First-principles data

WNb6 (Fmmm), -1.2% [100] uniaxial strain / GGA-PBEsol / average volume per atom: 17.1 Å³/atom
ordered In0.75Ga0.25Se0.5S0.5 (P3m1) / HSE06@PBE / theoretical energy band gap: 1.26 eV
RuCoSnAl (P4mm), -2% biaxial strain in the (001) plane / GGA-PBE / average volume per atom: 14.1 Å³/atom
SnSi5C6 (P3m1), (0001)-plane biaxial strain: -1.6% / GGA-PBEsol / strain-induced change in total energy: 9.719 meV atom⁻¹ / avg. in-plane stress (+ = tension): -8.853 GPa
MgCd2Cu3O6 (P3m1) / GGA-PBE / density: 5.646 g/cm^3 / mean NN distance: 2.033 angstrom / a-axis lattice constant: 3.520 angstrom / cell length c: 14.69 angstrom / average Cu-site bond length (4 nearest neighbors): 2.045 angstrom
zinc-blende mercury selenide (F-43m), (001)-plane biaxial strain: +0.75% / PET-OMAD-S (machine-learned potential) / lowest zone-centre optic mode frequency (negative when imaginary): 122.0 cm^-1
rubidium cadmium fluoride (Pm-3m), using the CsCdF3 cell parameters / HSE / theoretical Eg (direct): 6.338 eV
Ta2RuIrO8 (Cmmm) / LAK / average DOS within approximately ±0.4 eV of the Fermi level: 0.181 states/eV per atom / spin polarization near the Fermi level: -42.78 % / maximum spin magnetic moment on a single atom: 0.831 μB